First-principles data

γ′-AlCo3, biaxial ε_∥ = +3%, (001) plane
functional: PBEsol+DMFT
largest long-lived d-shell local moment in the paramagnetic state: 0.760 μ_B
instantaneous d-shell moment (maximum over sites): 1.564 μ_B
quasiparticle mass renormalisation: 2.059

CrHfN in P4/nmm, +2% [001] uniaxial strain
functional: PBEsol+DMFT
largest long-lived d-shell local moment in the paramagnetic state: 0.354 μ_B
instantaneous d-shell moment (maximum over sites): 2.023 μ_B
quasiparticle mass renormalisation: 1.392

CoMn in P4/mmm
functional: PBEsol+DMFT
remark: not the ground state
largest long-lived d-shell local moment in the paramagnetic state: 1.011 μ_B
instantaneous d-shell moment (maximum over sites): 2.257 μ_B
quasiparticle mass renormalisation: 2.099

CoCu3Ni in Imm2
functional: PBEsol+DMFT
largest long-lived d-shell local moment in the paramagnetic state: 1.248 μ_B
instantaneous d-shell moment (maximum over sites): 1.692 μ_B
quasiparticle mass renormalisation: 3.527

MoP (molybdenum phosphide) in P-6m2
functional: PBEsol+DMFT
largest long-lived d-shell local moment in the paramagnetic state: 0.030 μ_B
instantaneous d-shell moment (maximum over sites): 1.715 μ_B
quasiparticle mass renormalisation: 1.092

CInMoTi in P63mc
functional: PBEsol+DMFT
largest long-lived d-shell local moment in the paramagnetic state: 0.100 μ_B
instantaneous d-shell moment (maximum over sites): 1.752 μ_B
quasiparticle mass renormalisation: 1.101

FeS2Se2W in C2/m
functional: PBEsol+DMFT
largest long-lived d-shell local moment in the paramagnetic state: 1.737 μ_B
instantaneous d-shell moment (maximum over sites): 2.291 μ_B
quasiparticle mass renormalisation: 2.919

W2Ru in I4/mmm
functional: PBEsol+DMFT
largest long-lived d-shell local moment in the paramagnetic state: 0.174 μ_B
instantaneous d-shell moment (maximum over sites): 1.554 μ_B
quasiparticle mass renormalisation: 1.110

B4Mn3 in Immm
functional: PBEsol+DMFT
largest long-lived d-shell local moment in the paramagnetic state: 1.222 μ_B
instantaneous d-shell moment (maximum over sites): 2.199 μ_B
quasiparticle mass renormalisation: 3.079

Mn3AlB4 in Pmmm, -2% biaxial strain in the (001) plane
functional: PBEsol+DMFT
largest long-lived d-shell local moment in the paramagnetic state: 1.278 μ_B
instantaneous d-shell moment (maximum over sites): 2.154 μ_B

HfMoSe8Ti2 in Cm
functional: PBEsol+DMFT
largest long-lived d-shell local moment in the paramagnetic state: 0.399 μ_B
instantaneous d-shell moment (maximum over sites): 1.824 μ_B
quasiparticle mass renormalisation: 1.207

C3Ti2Zr2 in C2/m
functional: PBEsol+DMFT
largest long-lived d-shell local moment in the paramagnetic state: 0.079 μ_B
instantaneous d-shell moment (maximum over sites): 1.514 μ_B
quasiparticle mass renormalisation: 1.068

NbPb2S5Se in P3m1
functional: PBEsol+DMFT
largest long-lived d-shell local moment in the paramagnetic state: 0.298 μ_B
instantaneous d-shell moment (maximum over sites): 1.711 μ_B
quasiparticle mass renormalisation: 1.202

InMg2MoO6 in R3, (0001) in-plane biaxial strain of +2%, no out-of-plane cell relaxation
functional: PBEsol+DMFT
largest long-lived d-shell local moment in the paramagnetic state: 0.833 μ_B
instantaneous d-shell moment (maximum over sites): 1.635 μ_B

Mn3N2 (manganese(II) nitride) in I4/mmm, -1.5% [001] uniaxial strain
functional: PBEsol+DMFT
remark: not the ground state
largest long-lived d-shell local moment in the paramagnetic state: 3.616 μ_B
instantaneous d-shell moment (maximum over sites): 3.804 μ_B

Mo3Se2Te4 in P-6m2
functional: PBEsol+DMFT
largest long-lived d-shell local moment in the paramagnetic state: 0.056 μ_B
instantaneous d-shell moment (maximum over sites): 1.779 μ_B